Calculated properties

[DFT-r2SCAN] SrMgIrZn2 (space group P4/mmm): mean atoms-in-molecules (AIM) charge on Sr = 1.40 e, mean atoms-in-molecules (AIM) charge on Mg = 1.31 e, mean atoms-in-molecules (AIM) charge on Ir = -2.52 e, mean atoms-in-molecules (AIM) charge on Zn = -0.10 e
[DFT-r2SCAN] Li4SrP2 (space group R-3m): mean atoms-in-molecules (AIM) charge on Li = 0.85 e, mean atoms-in-molecules (AIM) charge on Sr = 1.42 e, mean atoms-in-molecules (AIM) charge on P = -2.42 e